{"compound": "C (carbon)", "space_group": "Fd-3m", "system": "magnesium-oxygen pair (Mg_C–O_C), most stable configuration of each charge state", "method": "HSE06 hybrid DFT", "remark": "the spin is unsure", "defect level E(0/-1) − E_v, hydrostatic strain with ΔV/V₀ = -1.5% [eV]": 2.196, "defect level E(0/-1) − E_v, hydrostatic strain with ΔV/V₀ = +1.5% [eV]": 2.172, "thermodynamic transition level 0/-1 above the valence band edge for -2% biaxial strain on (001), in the most stable defect orientation [eV]": 2.002, "(0/-1) charge transition level above the VBM at -1% strain under uniaxial stress along [110], most favorable defect orientation [eV]": 2.153}
{"compound": "wurtzite ZnO", "space_group": "P63mc", "system": "Se on O's site, in its lowest form at each charge", "method": "HSE06 hybrid DFT", "remark": "a charge isn't stable at this strain; not checked against measurements", "defect level E(+1/0) − E_v, hydrostatic strain with ΔV/V₀ = -1.5% [eV]": 0.302, "defect level E(+1/0) − E_v, hydrostatic strain with ΔV/V₀ = +1.5% [eV]": 0.340, "Fermi level above E_V at which the stable charge state changes between +1 and 0, with +2% biaxial strain in the (001) plane [eV]": 0.488, "(+1/0) charge transition level above the VBM at +1% strain under uniaxial stress along [100], most favorable defect orientation [eV]": 0.329}
{"compound": "baddeleyite-type hafnia", "system": "magnesium-tungsten pair (Mg_Hf–W_Hf), most stable configuration of each charge state", "method": "HSE06 hybrid DFT", "remark": "the supercell may bias an open shell's anisotropy; not checked against measurements", "defect level E(-1/-2) − E_v, hydrostatic strain with ΔV/V₀ = -1.5% [eV]": 4.065, "defect level E(-1/-2) − E_v, hydrostatic strain with ΔV/V₀ = +1.5% [eV]": 3.949, "Fermi level above E_V at which the stable charge state changes between -1 and -2, with -2% biaxial strain in the (001) plane [eV]": 4.205, "Fermi level above E_V at which the stable charge state changes between -1 and -2, with +2% biaxial strain in the (001) plane [eV]": 3.849, "(-1/-2) charge transition level above the VBM at -1% strain under uniaxial stress along [100] [eV]": 4.063, "(-1/-2) charge transition level above the VBM at +1% strain under uniaxial stress along [100] [eV]": 3.935}
{"compound": "rutile tin dioxide", "space_group": "P4_2/mnm", "system": "gallium-niobium pair (Ga_Sn–Nb_Sn), most stable configuration of each charge state", "method": "HSE06 hybrid DFT", "remark": "the supercell may bias an open shell's anisotropy; not checked against measurements", "defect level E(+1/0) − E_v, hydrostatic strain with ΔV/V₀ = -1.5% [eV]": 0.312, "defect level E(+1/0) − E_v, hydrostatic strain with ΔV/V₀ = +1.5% [eV]": 0.372, "Fermi level above E_V at which the stable charge state changes between +1 and 0, with -2% biaxial strain in the (001) plane [eV]": 0.310, "Fermi level above E_V at which the stable charge state changes between +1 and 0, with +2% biaxial strain in the (001) plane [eV]": 0.378, "(+1/0) charge transition level above the VBM at -1% strain under uniaxial stress along [100] [eV]": 0.340, "(+1/0) charge transition level above the VBM at +1% strain under uniaxial stress along [100] [eV]": 0.346}
{"compound": "4H-silicon carbide", "space_group": "P6_3mc", "system": "defect pair of vanadium substituting for silicon and fluorine at an interstitial site, most stable configuration of each charge state", "method": "HSE06 hybrid DFT", "remark": "not checked against measurements", "defect level E(-1/-2) − E_v, hydrostatic strain with ΔV/V₀ = -1.5% [eV]": 2.419, "defect level E(-1/-2) − E_v, hydrostatic strain with ΔV/V₀ = +1.5% [eV]": 2.316, "Fermi level above E_V at which the stable charge state changes between -1 and -2, with -2% biaxial strain in the (001) plane [eV]": 2.394, "Fermi level above E_V at which the stable charge state changes between -1 and -2, with +2% biaxial strain in the (001) plane [eV]": 2.171, "(-1/-2) charge transition level above the VBM at -1% strain under uniaxial stress along [100], most favorable defect orientation [eV]": 2.330, "(-1/-2) charge transition level above the VBM at +1% strain under uniaxial stress along [100], most favorable defect orientation [eV]": 2.315}
{"compound": "wurtzite GaN", "space_group": "P63mc", "system": "Li on Ga's site next to Zn on Ga's site, in its lowest form at each charge", "method": "HSE06 hybrid DFT", "remark": "the pair may not be bound; its two charges lie on unlike sites or axes; not checked against measurements", "defect level E(-1/-2) − E_v, hydrostatic strain with ΔV/V₀ = -1.5% [eV]": 1.051, "defect level E(-1/-2) − E_v, hydrostatic strain with ΔV/V₀ = +1.5% [eV]": 1.075, "Fermi level above E_V at which the stable charge state changes between -1 and -2, with -2% biaxial strain in the (001) plane [eV]": 0.943, "Fermi level above E_V at which the stable charge state changes between -1 and -2, with +2% biaxial strain in the (001) plane [eV]": 1.027, "(-1/-2) charge transition level above the VBM at -1% strain under uniaxial stress along [100], most favorable defect orientation [eV]": 1.013, "(-1/-2) charge transition level above the VBM at +1% strain under uniaxial stress along [100], most favorable defect orientation [eV]": 1.054}
{"compound": "quartz (silica)", "space_group": "P3_221", "system": "gallium-hydrogen pair (Ga_Si–H_i), most stable configuration of each charge state", "method": "HSE06 hybrid DFT", "remark": "the supercell may bias an open shell's anisotropy; not checked against measurements", "defect level E(+1/0) − E_v, hydrostatic strain with ΔV/V₀ = -1.5% [eV]": 0.219, "defect level E(+1/0) − E_v, hydrostatic strain with ΔV/V₀ = +1.5% [eV]": 0.201, "Fermi level above E_V at which the stable charge state changes between +1 and 0, with -2% biaxial strain in the (001) plane [eV]": 0.248, "Fermi level above E_V at which the stable charge state changes between +1 and 0, with +2% biaxial strain in the (001) plane [eV]": 0.188, "(+1/0) charge transition level above the VBM at -1% strain under uniaxial stress along [100], most favorable defect orientation [eV]": 0.217, "(+1/0) charge transition level above the VBM at +1% strain under uniaxial stress along [100], most favorable defect orientation [eV]": 0.190}
{"compound": "monoclinic gallium(III) oxide", "system": "chlorine-zinc pair (Cl_O–Zn_Ga), most stable configuration of each charge state", "method": "HSE06 hybrid DFT", "remark": "the supercell may bias an open shell's anisotropy; not checked against measurements", "defect level E(+1/0) − E_v, hydrostatic strain with ΔV/V₀ = -1.5% [eV]": 0.504, "defect level E(+1/0) − E_v, hydrostatic strain with ΔV/V₀ = +1.5% [eV]": 0.578, "Fermi level above E_V at which the stable charge state changes between +1 and 0, with +2% biaxial strain in the (001) plane [eV]": 0.617, "(+1/0) charge transition level above the VBM at -1% strain under uniaxial stress along [100] [eV]": 0.496, "(+1/0) charge transition level above the VBM at +1% strain under uniaxial stress along [100] [eV]": 0.587}
{"compound": "HfZrO4 (HZO)", "space_group": "Pc", "system": "carbon-tantalum pair (C_O–Ta_Hf), alloy with ordered site occupancies, energetically preferred defect structure taken separately for each charge", "method": "HSE06 hybrid DFT", "remark": "its two charges lie on unlike sites or axes; not checked against measurements", "defect level E(+3/-1) − E_v, hydrostatic strain with ΔV/V₀ = -1.5% [eV]": 2.856, "defect level E(+3/-1) − E_v, hydrostatic strain with ΔV/V₀ = +1.5% [eV]": 2.874, "Fermi level above E_V at which the stable charge state changes between +3 and -1, with -2% biaxial strain in the (001) plane [eV]": 2.829, "Fermi level above E_V at which the stable charge state changes between +3 and -1, with +2% biaxial strain in the (001) plane [eV]": 2.906, "(+3/-1) charge transition level above the VBM at -1% strain under uniaxial stress along [100] [eV]": 2.847, "(+3/-1) charge transition level above the VBM at +1% strain under uniaxial stress along [100] [eV]": 2.877}
{"compound": "MgO (magnesium oxide)", "system": "rhenium substituting for magnesium (Re_Mg), most stable configuration of each charge state", "method": "HSE06 hybrid DFT", "remark": "the supercell may bias an open shell's anisotropy; not checked against measurements", "defect level E(+1/0) − E_v, hydrostatic strain with ΔV/V₀ = -1.5% [eV]": 4.613, "defect level E(+1/0) − E_v, hydrostatic strain with ΔV/V₀ = +1.5% [eV]": 4.619, "thermodynamic transition level +1/0 above the valence band edge for -2% biaxial strain on (001), in the most stable defect orientation [eV]": 4.541, "thermodynamic transition level +1/0 above the valence band edge for +2% biaxial strain on (001), in the most stable defect orientation [eV]": 4.616, "(+1/0) charge transition level above the VBM at -1% strain under uniaxial stress along [110], most favorable defect orientation [eV]": 4.576, "(+1/0) charge transition level above the VBM at +1% strain under uniaxial stress along [110], most favorable defect orientation [eV]": 4.575}
{"compound": "cubic yttria", "space_group": "Ia-3", "system": "iron substituting for yttrium (Fe_Y), most stable configuration of each charge state", "method": "HSE06 hybrid DFT", "remark": "the supercell may bias an open shell's anisotropy; not checked against measurements", "defect level E(+1/0) − E_v, hydrostatic strain with ΔV/V₀ = -1.5% [eV]": 0.964, "defect level E(+1/0) − E_v, hydrostatic strain with ΔV/V₀ = +1.5% [eV]": 0.893, "thermodynamic transition level +1/0 above the valence band edge for -2% biaxial strain on (001), in the most stable defect orientation [eV]": 0.999, "thermodynamic transition level +1/0 above the valence band edge for +2% biaxial strain on (001), in the most stable defect orientation [eV]": 0.925, "(+1/0) charge transition level above the VBM at -1% strain under uniaxial stress along [110], most favorable defect orientation [eV]": 0.977, "(+1/0) charge transition level above the VBM at +1% strain under uniaxial stress along [110], most favorable defect orientation [eV]": 0.934}
{"compound": "Ge (germanium)", "system": "nickel at a substitutional site (Ni_Ge), most stable configuration of each charge state", "method": "HSE06 hybrid DFT", "remark": "the spin is unsure", "defect level E(0/-1) − E_v, hydrostatic strain with ΔV/V₀ = -1.5% [eV]": 0.138, "defect level E(0/-1) − E_v, hydrostatic strain with ΔV/V₀ = +1.5% [eV]": 0.135, "(0/-1) charge transition level above the VBM at -1% strain under uniaxial stress along [110], most favorable defect orientation [eV]": 0.086, "(0/-1) charge transition level above the VBM at +1% strain under uniaxial stress along [110], most favorable defect orientation [eV]": 0.037}